Simulation summary

[RPBE//rev-vdW-DF2] reaction Ru(dmbd)(CO)3* → Ru(CO)3* + dmbd* on Ru(10-15) precovered with 1.2 dmbd per nm², 1.69 nm² cell, dmbd: 2,3-dimethylbutadiene (remark: an adsorbed state may be short-lived): activation barrier from the adsorbed reactant = 0.51 eV
[RPBE//rev-vdW-DF2] reaction Ta((CH3)3CN)(HN(CH3)2)N* → Ta((CH3)3CN)N* + HN(CH3)2* on N-terminated ε-TaN(10-11) (remark: the barrier may be far too high, as the path may not begin at the reactant's lowest pose; the saddle is mainly another motion than the bond's breaking): activation barrier from the adsorbed reactant = 1.24 eV
[r2SCAN+rVV10//rev-vdW-DF2] the reaction Al(CH3CH(CH2)CH3)3* → Al(CH3CH(CH2)CH3)2* + CH3CH(CH2)CH3* on Al/Ni-terminated NiAl(110) precovered with 1.8 CH3CH(CH2)CH3 per nm², 1.64 nm² cell (remark: the same calculation in rev-vdW-DF2 missed its lab check on clean surfaces' barriers; an adsorbed state may be short-lived): activation barrier from the adsorbed reactant = 0.02 eV
[RPBE//rev-vdW-DF2] the reaction HN(CH3)2* → N(CH3)2* + H* on Al-terminated γ-TiAl(110) precovered with 17.5 Al per nm², 1.37 nm² cell: activation barrier from the adsorbed reactant = 0.95 eV, reverse activation barrier from the separately adsorbed products = 1.09 eV, energy of the transition state relative to the gas-phase reactant = 0.49 eV, energy of the transition state less that on the clean surface, both relative to the gas = -0.20 eV
[RPBE//rev-vdW-DF2] *CH3F → *CH3 + *F over Co(0001) (remark: the barrier may be too low, as DFT didn't follow the whole path; the reactant is unbound in this method, so this means little): activation barrier from the adsorbed reactant = 1.15 eV
[rev-vdW-DF2] the reaction Sc(acac)3* → Sc(CH3C(O)CHC(CH2)O)(acac)2* + H* on Al/Sc-terminated Al3Sc(111) precovered with 2.5 CH3CH(CH2)CH3 per nm², 2.03 nm² cell, acac: acetylacetonate (remark: this method missed its lab check on clean surfaces' barriers): activation barrier from the adsorbed reactant = 1.08 eV, energy of the transition state relative to the gas-phase reactant = -1.27 eV
[rev-vdW-DF2] the reaction Si3H8* → SiH3SiH2SiH2* + H* on Si-terminated C54-TiSi2(111) precovered with 5.9 I per nm², 1.36 nm² cell (remark: this method missed its lab check on clean surfaces' barriers; it may split as it lands; the layer has a lower arrangement that the search missed; the layer rearranges into a higher form than its reference, and a lower one may exist): activation barrier from the adsorbed reactant = 0.64 eV
[rev-vdW-DF2] the reaction H2O2* → 2 OH* on Ir(111) precovered with 7.8 Cl per nm², 1.03 nm² cell (remark: this method missed its lab check on clean surfaces' barriers; the layer rearranges into a higher form than its reference, and a lower one may exist; the saddle has no imaginary mode on a rigid slab; the search may have missed a lower arrangement of the layer; the saddle is mainly another motion than the bond's breaking): activation barrier from the adsorbed reactant = 0.19 eV, reverse activation barrier from the separately adsorbed products = 2.05 eV
[RPBE//rev-vdW-DF2] the reaction RhCl(PF3)2* → RhCl(PF3)* + PF3* on Rh(211) precovered with 7.9 O per nm², 1.78 nm² cell (remark: the surface itself rearranges; the layer rearranges into a higher form than its reference, and a lower one may exist; it may split as it lands; the barrier may be far too high, as the path may not begin at the reactant's lowest pose): activation barrier from the adsorbed reactant = 0.86 eV
[optB88-vdW//rev-vdW-DF2] the reaction SiBrCH3* → SiCH3* + Br* on Si-terminated ZrSi2(021) (axes c < a < b) (remark: the same calculation in rev-vdW-DF2 missed its lab check): activation barrier from the adsorbed reactant = 0.22 eV
[r2SCAN+rVV10//rev-vdW-DF2] the reaction Si3H8* → SiH3SiH2SiH2* + H* on Si-terminated tetragonal WSi2(112) precovered with 9.6 CO per nm², 1.24 nm² cell (remark: the same calculation in rev-vdW-DF2 missed its lab check on clean surfaces' barriers; the surface itself rearranges; the layer rearranges into a lower form than its reference; the layer has a lower arrangement that the search missed; counts from the reactant's rearranged layer; the top may be too high, as its layer is in a higher form than the reactant's; the search may have missed a lower arrangement of the layer; may include a further rebuilding of the surface; the layer is metastable; only an estimate, as no saddle converged; the top lies below the separated reactants or products): activation barrier from the adsorbed reactant = 1.22 eV
[rev-vdW-DF2] reaction SiH2Cl2* → SiH2Cl* + Cl* on Si-terminated PtSi(011) (axes b < a < c) precovered with 3.8 CH2CHCH2 per nm², 1.58 nm² cell (remark: this method missed its lab check on clean surfaces' barriers; the barrier may be too high, as the path starts above the reactants' lowest state; the layer rearranges into a higher form than its reference, and a lower one may exist): activation barrier from the adsorbed reactant = 1.13 eV, reverse activation barrier from the separately adsorbed products = 1.84 eV, energy of the transition state relative to the gas-phase reactant = 0.71 eV, energy of the transition state less that on the clean surface, both relative to the gas = 0.64 eV